Calculated properties

Q: What does DFT-r2SCAN give for an In atom (bonded to 6 O; 3.20 Å from the defect) at interstitial H (charge +1; as a hydroxyl; nearest metals In at 2.5 Å, In at 2.7 Å, In at 2.7 Å, In at 2.9 Å and In at 3.2 Å) in amorphous In-Ga oxide (In:Ga = 3:1) (remark: not checked against measurements; a learned potential made the glass; without the cell's charged background, about 0.2 eV higher per unit of positive charge; with the core hole its sign may differ)?
A: The initial-state In 1s binding-energy shift (relative to its element's mean in the defect-free film) is 0.20 eV and the initial-state In 1s binding-energy shift (relative to the same atom without the defect) is 0.12 eV.

Q: What does PBE0-D3(BJ)/SMD//B3LYP-D4 with no outer waters give for the aqueous conversion of [TiO(CH4N2O)(OH)2(H2O)2] (distorted octahedral, singlet, ligand bound by 1 carbonyl O) to [Ti(CH4N2O)(OH)4] (trigonal bipyramidal, singlet, ligand bound by 1 carbonyl O) (balanced by liquid water; ligand, in any protonation state: urea) (remark: not checked against measurements)?
A: The standard Gibbs energy change at 25 °C is -18.6 kJ/mol.

Q: What does PBE0-D3(BJ) on r2SCAN+rVV10 geometries give for one NH3 molecule in amorphous SiO2 of ordinary density, built by bond switching (at one cell's bottleneck, in a ring of 8 Si and 8 O atoms, centred 1.9 Å from the nearest atom of the undisturbed glass, closest contact N to Si 2.04 Å) (remark: not checked against measurements; the glass is a bond-switching model)?
A: The barrier to permeation (highest point of the easiest path through the glass, relative to the free gas) is 0.48 eV and the barrier to diffusion (highest point of the easiest path through the glass, relative to the lowest site) is 1.45 eV.

Task: estimate the HSE06 on r2SCAN geometries result for an O atom (bonded to 1 In, 1 Ga and 1 Zn; 3.33 Å from the defect) at an O vacancy (charge 0; the missing O was bonded to 1 In and 2 Zn; nearest metals Zn at 1.6 Å, Zn at 1.7 Å, In at 1.9 Å, Zn at 3.0 Å and Zn at 3.0 Å) in amorphous In-Ga-Zn-O (In:Ga:Zn = 1:3:6) (remark: such values missed their lab check; a learned potential made the glass).
Answer: quadrupole coupling C_Q of ¹⁷O 5.36 MHz